First-principles data

Crystal & Symmetry & Case & Functional & Remark & Result \\
\hline
Pt$_2$Pd$_3$ & #139 & under biaxial strain of +1.5% in the (110) plane & r²SCAN & - & DOS near E$_F$ (about ±0.2 eV) 1.841 states/eV per atom; strain energy per atom 3.065 meV atom⁻¹; average in-plane stress (tensile positive) 2.026 GPa \\
HfTiCN & #160 & external pressure of 7.5 GPa & r²SCAN & without LO-TO splitting & highest Γ-point phonon frequency 708 cm⁻¹ \\
CaAu$_2$Ge$_2$ & #139 & - & DFT-LDA & - & DOS near E$_F$ (about ±0.2 eV) 0.295 states/eV per atom \\
Al$_4$AsP$_3$ & #38 & - & PET-OMat-S+D3(BJ) (machine-learned potential) & - & B$_0$ 84 GPa \\
BaLaCu$_2$Ge$_2$ & #99 & - & GGA-PBEsol & - & c$_{33}$ 49.09 GPa; c$_{44}$ 18.55 GPa; Drude ħω_p (rms average over x, y and z) 2.785 eV; intraband plasma energy for polarisation parallel to the basal plane 3.322 eV; Drude plasma frequency for light polarized along c 1.097 eV; directionally averaged resistivity–mean free path product 27.68 10⁻¹⁶ Ω m² \\
PtAl$_4$Si & #166 & - & HSE & - & DOS near E$_F$ (about ±0.2 eV) 0.212 states/eV per atom \\
Mn$_3$HgTe$_4$ & #6 & - & r²SCAN+rVV10 & not the ground state & maximum atom-resolved spin moment 4.608 μ_B \\
B-Ta2O5 & C2/c & at 9 GPa & GGA-PBEsol & without LO-TO splitting & highest Γ-point phonon frequency 963 cm⁻¹ \\
BaAg$_3$In & #107 & - & rev-vdW-DF2 & - & DOS near E$_F$ (about ±0.2 eV) 0.472 states/eV per atom \\
Al3P2As & P-4m2 & - & PET-OMat-S (machine-learned potential) & without LO-TO splitting & highest Γ-point phonon frequency 461 cm⁻¹ \\
MgAs$_2$ & #98 & - & r²SCAN & - & formation energy -0.4 eV atom⁻¹ \\
NiAu$_2$Zn & #123 & - & WC & - & DOS near E$_F$ (about ±0.2 eV) 0.377 states/eV per atom; mean Fermi speed 5.024 10⁵ m/s \\